Relaxed structures from a DFT study of C2H5 adsorbed on Rh(111) precovered with 1.9 (EtCp) per nm²

They can include metastable forms and reference structures, such as a clean host or a free molecule. Learned potentials proposed many of the starting structures, and made any amorphous part.

A slab (C23H32Rh100), relaxed in rev-vdW-DF2 with the first 50 atoms held:
155
Lattice="13.4753 0 0 -6.7377 11.67 0 0 0 25" pbc="T T F"
Rh 0 1.556 6
Rh 2.695 1.556 6
Rh 5.39 1.556 6
Rh 8.085 1.556 6
Rh 10.78 1.556 6
Rh -1.347 3.89 6
Rh 1.348 3.89 6
Rh 4.043 3.89 6
Rh 6.738 3.89 6
Rh 9.433 3.89 6
Rh -2.695 6.224 6
Rh 0 6.224 6
Rh 2.695 6.224 6
Rh 5.39 6.224 6
Rh 8.085 6.224 6
Rh -4.043 8.558 6
Rh -1.347 8.558 6
Rh 1.348 8.558 6
Rh 4.043 8.558 6
Rh 6.738 8.558 6
Rh -5.39 10.892 6
Rh -2.695 10.892 6
Rh 0 10.892 6
Rh 2.695 10.892 6
Rh 5.39 10.892 6
Rh 1.348 0.778 8.2
Rh 4.043 0.778 8.2
Rh 6.738 0.778 8.2
Rh 9.433 0.778 8.2
Rh 12.128 0.778 8.2
Rh 0 3.112 8.2
Rh 2.695 3.112 8.2
Rh 5.39 3.112 8.2
Rh 8.085 3.112 8.2
Rh 10.78 3.112 8.2
Rh -1.347 5.446 8.2
Rh 1.348 5.446 8.2
Rh 4.043 5.446 8.2
Rh 6.738 5.446 8.2
Rh 9.433 5.446 8.2
Rh -2.695 7.78 8.2
Rh 0 7.78 8.2
Rh 2.695 7.78 8.2
Rh 5.39 7.78 8.2
Rh 8.085 7.78 8.2
Rh -4.043 10.114 8.2
Rh -1.347 10.114 8.2
Rh 1.348 10.114 8.2
Rh 4.043 10.114 8.2
Rh 6.738 10.114 8.2
Rh 4.043 2.333 10.344
Rh -5.389 9.337 10.343
Rh 0 9.336 10.345
Rh 8.097 0.003 10.38
Rh 10.783 0.004 10.377
Rh 13.464 0.006 10.382
Rh 1.338 2.343 10.385
Rh 6.745 2.341 10.386
Rh 9.441 2.338 10.378
Rh 12.122 2.338 10.38
Rh -0.002 4.663 10.373
Rh 2.684 4.661 10.367
Rh 5.41 4.653 10.372
Rh 8.087 4.666 10.379
Rh 10.78 4.659 10.378
Rh -1.344 6.991 10.38
Rh 1.327 6.995 10.373
Rh 4.041 7.003 10.363
Rh 6.753 6.996 10.365
Rh 9.429 6.992 10.385
Rh -2.697 9.343 10.367
Rh 2.692 9.352 10.37
Rh 5.391 9.359 10.376
Rh -4.038 11.667 10.363
Rh -1.352 11.668 10.369
Rh 0.03 1.537 12.506
Rh 2.714 1.546 12.514
Rh 5.37 1.549 12.522
Rh 8.054 1.538 12.504
Rh 4.043 3.875 12.502
Rh 2.723 6.235 12.504
Rh 5.369 6.241 12.499
Rh -2.695 6.26 12.503
Rh 4.039 8.529 12.504
Rh -4.045 8.579 12.517
Rh -1.347 8.576 12.516
Rh 1.334 8.562 12.517
Rh 6.751 8.565 12.502
Rh -5.373 10.88 12.514
Rh -0.016 10.881 12.516
Rh 10.777 1.553 12.585
Rh -1.342 3.884 12.588
Rh 9.433 3.897 12.583
Rh 1.371 3.888 12.701
Rh -0.003 6.244 12.723
Rh 8.075 6.246 12.702
Rh -2.69 10.889 12.712
Rh 2.682 10.872 12.701
Rh 6.717 3.874 12.751
Rh 5.413 10.877 12.751
C 10.727 1.026 14.624
C -0.837 4.113 14.624
C 9.005 4.222 14.623
C 9.57 0.107 14.68
C 11.928 0.168 14.72
C 0.551 3.602 14.688
C 7.671 3.593 14.718
C 1.454 4.719 14.736
C -0.725 5.583 14.695
C 8.767 5.683 14.681
C 7.35 5.918 14.73
C 3.316 10.425 14.729
C 6.652 4.608 14.809
C 0.661 5.974 14.789
C 4.801 10.454 14.811
C -2.713 10.881 14.804
H 1.118 8.095 14.857
H 7.553 9.621 14.92
H 4.705 2.532 14.971
H 3.927 0.27 15.095
H 8.591 0.416 15.056
H 12.878 0.55 15.098
H 0.796 2.611 15.076
H 7.538 2.578 15.095
H 2.465 4.655 15.134
H 4.587 5.075 15.102
H -1.535 6.207 15.082
H 9.512 6.386 15.061
H 6.898 6.82 15.146
H 2.748 9.594 15.146
H -3.646 10.361 15.078
H 10.693 1.958 15.194
H -1.615 3.609 15.205
H 9.834 3.798 15.197
H 5.334 8.411 15.176
H -1.416 9.167 15.184
H -0.565 10.728 15.187
H 3.272 6.966 15.456
C 1.112 7.217 15.541
C -1.512 10.231 15.467
C 5.378 4.5 15.616
C 5.507 9.401 15.638
C 4.896 3.083 15.91
C 6.996 9.623 15.876
C 2.477 7.091 16.21
H 0.341 7.453 16.296
H 7.191 10.583 16.378
H 5.634 2.515 16.496
H 3.957 3.102 16.484
H 7.412 8.825 16.51
H 5.56 5.029 16.573
H 4.986 9.372 16.616
H -1.599 10.276 16.572
H 2.705 7.995 16.794
H 2.514 6.232 16.898

A slab (C23H32Rh100), relaxed in rev-vdW-DF2 with the first 50 atoms held:
155
Lattice="13.4753 0 0 -6.7377 11.67 0 0 0 25" pbc="T T F"
Rh 0 1.556 6
Rh 2.695 1.556 6
Rh 5.39 1.556 6
Rh 8.085 1.556 6
Rh 10.78 1.556 6
Rh -1.347 3.89 6
Rh 1.348 3.89 6
Rh 4.043 3.89 6
Rh 6.738 3.89 6
Rh 9.433 3.89 6
Rh -2.695 6.224 6
Rh 0 6.224 6
Rh 2.695 6.224 6
Rh 5.39 6.224 6
Rh 8.085 6.224 6
Rh -4.043 8.558 6
Rh -1.347 8.558 6
Rh 1.348 8.558 6
Rh 4.043 8.558 6
Rh 6.738 8.558 6
Rh -5.39 10.892 6
Rh -2.695 10.892 6
Rh 0 10.892 6
Rh 2.695 10.892 6
Rh 5.39 10.892 6
Rh 1.348 0.778 8.2
Rh 4.043 0.778 8.2
Rh 6.738 0.778 8.2
Rh 9.433 0.778 8.2
Rh 12.128 0.778 8.2
Rh 0 3.112 8.2
Rh 2.695 3.112 8.2
Rh 5.39 3.112 8.2
Rh 8.085 3.112 8.2
Rh 10.78 3.112 8.2
Rh -1.347 5.446 8.2
Rh 1.348 5.446 8.2
Rh 4.043 5.446 8.2
Rh 6.738 5.446 8.2
Rh 9.433 5.446 8.2
Rh -2.695 7.78 8.2
Rh 0 7.78 8.2
Rh 2.695 7.78 8.2
Rh 5.39 7.78 8.2
Rh 8.085 7.78 8.2
Rh -4.043 10.114 8.2
Rh -1.347 10.114 8.2
Rh 1.348 10.114 8.2
Rh 4.043 10.114 8.2
Rh 6.738 10.114 8.2
Rh 4.043 2.334 10.345
Rh 12.125 2.332 10.342
Rh 1.348 7.009 10.346
Rh 1.346 2.337 10.365
Rh 6.738 2.344 10.372
Rh 9.432 2.348 10.367
Rh 0.009 4.664 10.363
Rh 2.691 4.666 10.369
Rh 5.405 4.661 10.384
Rh 8.086 4.669 10.377
Rh 10.771 4.675 10.375
Rh -4.045 7.006 10.38
Rh -1.356 7.011 10.383
Rh 4.048 7.001 10.366
Rh 6.748 7 10.364
Rh -5.382 9.333 10.36
Rh -2.694 9.336 10.373
Rh -0.016 9.332 10.371
Rh 2.699 9.342 10.372
Rh 5.388 9.338 10.377
Rh -4.033 11.665 10.379
Rh -1.358 11.666 10.375
Rh 1.354 11.667 10.388
Rh 4.045 11.661 10.378
Rh 6.73 11.657 10.389
Rh 8.071 1.545 12.503
Rh 0.01 1.573 12.507
Rh 2.696 1.58 12.519
Rh 5.37 1.577 12.513
Rh 10.794 1.584 12.499
Rh -1.334 3.881 12.508
Rh 4.023 3.88 12.522
Rh -2.668 6.212 12.501
Rh 0.016 6.221 12.514
Rh 2.689 6.223 12.511
Rh 5.367 6.235 12.505
Rh 1.334 8.535 12.509
Rh 6.752 8.553 12.512
Rh -5.401 10.915 12.509
Rh 0.011 10.908 12.503
Rh 8.067 6.236 12.606
Rh 4.041 8.543 12.587
Rh -4.057 8.571 12.594
Rh 1.338 3.903 12.706
Rh 9.449 3.891 12.683
Rh -1.341 8.556 12.713
Rh -2.694 10.923 12.727
Rh 2.68 10.9 12.707
Rh 5.409 10.911 12.728
Rh 6.714 3.892 12.759
C 8.102 5.65 14.635
C -3.6 8.855 14.633
C 4.052 9.078 14.628
C 8.907 3.418 14.717
C 9.31 4.797 14.668
C -2.245 8.263 14.696
C -1.276 9.324 14.742
C 2.866 9.956 14.686
C 5.223 9.978 14.706
C -3.405 10.319 14.708
C 3.297 11.325 14.734
C 7.431 3.38 14.764
C 1.157 3.925 14.791
C 6.937 4.734 14.781
C -1.998 10.622 14.777
C 4.784 11.349 14.775
H 5.223 6.024 14.944
H 0.203 3.417 15.013
H 4.297 3.661 14.962
H 10.276 5.157 15.029
H 11.926 1.756 15.147
H 9.525 2.616 15.124
H 1.978 3.282 15.147
H 0.358 5.935 15.09
H -2.059 7.257 15.075
H 1.902 9.602 15.055
H 6.191 9.638 15.085
H -4.182 10.989 15.085
H 6.366 0.283 15.188
H 9.437 0.459 15.168
H 4.768 1.049 15.23
H 6.89 2.529 15.18
H 2.128 5.843 15.205
H 8.089 6.581 15.215
H 4.054 8.128 15.174
H -4.423 8.398 15.193
H -0.279 9.216 15.175
H -0.138 0.705 15.281
C 1.195 5.299 15.437
C 5.319 0.135 15.514
C 12.26 0.767 15.515
C 5.715 5.212 15.527
C 4.693 4.142 15.879
H 3.843 4.576 16.423
H 5.135 3.353 16.508
H 1.114 5.222 16.541
H 6.077 5.697 16.456
C 12.042 0.676 17.033
C -1.473 11.61 17.036
H 10.976 0.766 17.29
H -0.922 10.707 17.342
H 5.664 11.382 17.425
H -2.513 11.503 17.382
H 5.71 0.801 17.557
H 12.585 1.48 17.55

A slab (C23H32Rh100), relaxed in rev-vdW-DF2 with the first 50 atoms held:
155
Lattice="13.4753 0 0 -6.7377 11.67 0 0 0 25" pbc="T T F"
Rh 0 1.556 6
Rh 2.695 1.556 6
Rh 5.39 1.556 6
Rh 8.085 1.556 6
Rh 10.78 1.556 6
Rh -1.347 3.89 6
Rh 1.348 3.89 6
Rh 4.043 3.89 6
Rh 6.738 3.89 6
Rh 9.433 3.89 6
Rh -2.695 6.224 6
Rh 0 6.224 6
Rh 2.695 6.224 6
Rh 5.39 6.224 6
Rh 8.085 6.224 6
Rh -4.043 8.558 6
Rh -1.347 8.558 6
Rh 1.348 8.558 6
Rh 4.043 8.558 6
Rh 6.738 8.558 6
Rh -5.39 10.892 6
Rh -2.695 10.892 6
Rh 0 10.892 6
Rh 2.695 10.892 6
Rh 5.39 10.892 6
Rh 1.348 0.778 8.2
Rh 4.043 0.778 8.2
Rh 6.738 0.778 8.2
Rh 9.433 0.778 8.2
Rh 12.128 0.778 8.2
Rh 0 3.112 8.2
Rh 2.695 3.112 8.2
Rh 5.39 3.112 8.2
Rh 8.085 3.112 8.2
Rh 10.78 3.112 8.2
Rh -1.347 5.446 8.2
Rh 1.348 5.446 8.2
Rh 4.043 5.446 8.2
Rh 6.738 5.446 8.2
Rh 9.433 5.446 8.2
Rh -2.695 7.78 8.2
Rh 0 7.78 8.2
Rh 2.695 7.78 8.2
Rh 5.39 7.78 8.2
Rh 8.085 7.78 8.2
Rh -4.043 10.114 8.2
Rh -1.347 10.114 8.2
Rh 1.348 10.114 8.2
Rh 4.043 10.114 8.2
Rh 6.738 10.114 8.2
Rh 4.042 2.332 10.343
Rh -5.389 9.337 10.343
Rh 0 9.337 10.343
Rh 8.095 0.004 10.379
Rh 10.783 0.004 10.378
Rh 13.461 0.005 10.385
Rh 1.337 2.341 10.383
Rh 6.746 2.343 10.387
Rh 9.44 2.338 10.379
Rh 12.121 2.338 10.381
Rh -0.003 4.663 10.376
Rh 2.683 4.66 10.368
Rh 5.409 4.654 10.371
Rh 8.087 4.666 10.38
Rh 10.781 4.659 10.38
Rh -1.343 6.99 10.381
Rh 1.329 6.995 10.369
Rh 4.042 7.002 10.361
Rh 6.754 6.996 10.366
Rh 9.431 6.993 10.384
Rh -2.696 9.342 10.368
Rh 2.693 9.353 10.369
Rh 5.391 9.358 10.375
Rh -4.038 11.666 10.363
Rh -1.353 11.669 10.369
Rh 0.027 1.535 12.507
Rh 2.712 1.545 12.513
Rh 5.37 1.549 12.521
Rh 8.052 1.54 12.505
Rh 4.042 3.874 12.501
Rh 2.722 6.238 12.499
Rh 5.368 6.24 12.5
Rh -2.692 6.26 12.504
Rh 4.038 8.529 12.502
Rh -4.045 8.58 12.518
Rh -1.346 8.576 12.517
Rh 1.332 8.567 12.508
Rh 6.752 8.566 12.503
Rh -5.375 10.88 12.515
Rh -0.018 10.881 12.516
Rh 10.78 1.553 12.588
Rh -1.345 3.893 12.598
Rh 9.43 3.894 12.585
Rh 1.369 3.882 12.696
Rh 0.007 6.249 12.728
Rh 8.078 6.246 12.698
Rh -2.691 10.89 12.713
Rh 2.678 10.874 12.699
Rh 6.711 3.878 12.758
Rh 5.408 10.873 12.759
C 10.738 1.017 14.627
C -0.843 4.16 14.635
C 8.989 4.207 14.624
C 9.561 0.123 14.677
C 11.92 0.132 14.73
C 0.522 3.588 14.688
C 7.64 3.607 14.725
C 1.474 4.663 14.723
C -0.668 5.627 14.712
C 8.783 5.672 14.677
C 7.371 5.939 14.727
C 3.275 10.43 14.731
C 6.645 4.645 14.813
C 0.735 5.95 14.768
C 4.761 10.427 14.816
C -2.725 10.904 14.805
H 4.516 2.71 14.935
H 7.49 9.505 14.938
H 8.587 0.453 15.044
H 9.544 6.36 15.049
H 3.935 0.299 15.084
H 12.874 0.493 15.119
H 0.725 2.584 15.064
H 7.488 2.598 15.113
H 2.481 4.573 15.131
H -1.447 6.285 15.106
H 6.94 6.851 15.142
H -3.67 10.406 15.08
H 10.723 1.95 15.198
H -1.639 3.686 15.218
H 9.808 3.766 15.2
H 4.619 5.238 15.187
H 2.348 7.305 15.156
H 5.233 8.368 15.184
H -1.46 9.173 15.213
H 2.689 9.611 15.151
H -0.583 10.721 15.201
H 0.74 8.043 15.251
C 1.312 7.134 15.505
C -1.539 10.242 15.483
C 5.382 4.58 15.645
C 5.433 9.354 15.645
C 4.811 3.188 15.888
C 6.927 9.535 15.89
H 5.543 2.529 16.381
H 7.145 10.497 16.378
H 3.921 3.236 16.533
H 7.316 8.737 16.54
H 5.631 5.044 16.622
H 4.906 9.342 16.621
H -1.63 10.303 16.586
C 1.304 6.915 17.026
H 1.886 6.022 17.301
H 0.277 6.777 17.398
H 1.742 7.78 17.546

A slab (C23H32Rh100), relaxed in rev-vdW-DF2 with the first 50 atoms held:
155
Lattice="13.4753 0 0 -6.7377 11.67 0 0 0 25" pbc="T T F"
Rh 0 1.556 6
Rh 2.695 1.556 6
Rh 5.39 1.556 6
Rh 8.085 1.556 6
Rh 10.78 1.556 6
Rh -1.347 3.89 6
Rh 1.348 3.89 6
Rh 4.043 3.89 6
Rh 6.738 3.89 6
Rh 9.433 3.89 6
Rh -2.695 6.224 6
Rh 0 6.224 6
Rh 2.695 6.224 6
Rh 5.39 6.224 6
Rh 8.085 6.224 6
Rh -4.043 8.558 6
Rh -1.347 8.558 6
Rh 1.348 8.558 6
Rh 4.043 8.558 6
Rh 6.738 8.558 6
Rh -5.39 10.892 6
Rh -2.695 10.892 6
Rh 0 10.892 6
Rh 2.695 10.892 6
Rh 5.39 10.892 6
Rh 1.348 0.778 8.2
Rh 4.043 0.778 8.2
Rh 6.738 0.778 8.2
Rh 9.433 0.778 8.2
Rh 12.128 0.778 8.2
Rh 0 3.112 8.2
Rh 2.695 3.112 8.2
Rh 5.39 3.112 8.2
Rh 8.085 3.112 8.2
Rh 10.78 3.112 8.2
Rh -1.347 5.446 8.2
Rh 1.348 5.446 8.2
Rh 4.043 5.446 8.2
Rh 6.738 5.446 8.2
Rh 9.433 5.446 8.2
Rh -2.695 7.78 8.2
Rh 0 7.78 8.2
Rh 2.695 7.78 8.2
Rh 5.39 7.78 8.2
Rh 8.085 7.78 8.2
Rh -4.043 10.114 8.2
Rh -1.347 10.114 8.2
Rh 1.348 10.114 8.2
Rh 4.043 10.114 8.2
Rh 6.738 10.114 8.2
Rh 4.034 2.331 10.347
Rh 8.084 0.007 10.358
Rh -1.339 2.332 10.368
Rh 1.339 2.331 10.37
Rh 6.737 2.357 10.377
Rh 9.437 2.352 10.38
Rh -0.002 4.68 10.382
Rh 2.693 4.684 10.377
Rh 5.4 4.662 10.362
Rh 8.087 4.668 10.37
Rh 10.769 4.66 10.38
Rh -4.036 7.006 10.367
Rh -1.334 6.985 10.39
Rh 1.347 6.995 10.371
Rh 4.047 6.998 10.367
Rh 6.747 7.009 10.362
Rh -5.387 9.349 10.366
Rh -2.691 9.341 10.372
Rh 0.006 9.324 10.357
Rh 2.69 9.328 10.355
Rh 5.383 9.345 10.377
Rh -6.735 11.667 10.379
Rh -4.043 11.657 10.387
Rh -1.355 11.664 10.366
Rh 4.06 11.662 10.377
Rh 8.078 1.533 12.504
Rh 2.72 1.566 12.506
Rh 5.381 1.556 12.508
Rh 10.758 1.566 12.509
Rh -1.359 3.881 12.525
Rh 1.345 3.856 12.515
Rh 4.041 3.867 12.508
Rh -2.673 6.229 12.518
Rh 5.38 6.228 12.497
Rh 6.737 8.543 12.503
Rh -4.031 8.561 12.514
Rh -1.364 8.557 12.507
Rh 4.052 8.565 12.506
Rh 0.009 10.899 12.514
Rh 2.677 10.89 12.512
Rh -0.022 1.562 12.617
Rh 2.719 6.217 12.641
Rh 8.087 6.255 12.566
Rh 1.323 8.562 12.583
Rh 6.707 3.888 12.732
Rh 9.413 3.888 12.727
Rh -5.378 10.892 12.672
Rh -2.649 10.88 12.689
Rh 5.356 10.885 12.742
Rh 0.008 6.191 12.798
C -0.073 0.935 14.637
C 8.031 5.809 14.607
C 2.61 7.336 14.622
C 1.329 8.058 14.629
C 1.151 0.115 14.666
C 9.188 4.899 14.685
C 6.835 4.951 14.687
C 2.359 5.924 14.706
C 6.05 10.321 14.743
C -5.952 10.394 14.703
C 8.713 3.544 14.764
C 7.226 3.569 14.816
C 0.897 5.722 14.84
C 0.278 7.02 14.779
H 2.829 10.678 14.815
C -2.434 10.982 14.774
C 5.521 11.661 14.772
H -1.501 4.061 14.899
H 3.553 7.806 14.915
H -0.244 10.903 14.911
H 4.169 0.381 15.009
H 2.097 0.514 15.03
H 10.601 1.314 14.983
H 5.872 5.339 15.028
H 6.498 1.562 15.087
H 4.433 3.048 15.071
H 3.06 5.198 15.125
H 10.155 5.235 15.055
H 8.051 6.772 15.131
H 5.53 9.449 15.144
H -5.323 9.593 15.098
H -0.104 1.861 15.219
H 9.269 2.732 15.234
H -0.692 7.244 15.228
H 1.239 9.007 15.164
H -3.293 10.42 15.172
H 0.936 3.634 15.269
H -1.072 9.368 15.273
C -1.149 10.459 15.382
C 11.035 0.448 15.525
C 6.478 2.529 15.623
C 0.464 4.545 15.681
C 3.217 11.078 15.776
C -1.027 4.335 15.865
C 5.041 2.897 15.984
H -1.517 5.246 16.241
H 2.365 11.516 16.318
H 3.597 10.226 16.363
H 11.389 0.852 16.496
H -1.092 10.698 16.464
H 4.571 2.093 16.57
H 7.054 2.368 16.556
H -1.228 3.524 16.582
H 4.998 3.819 16.586
H 0.934 4.7 16.674
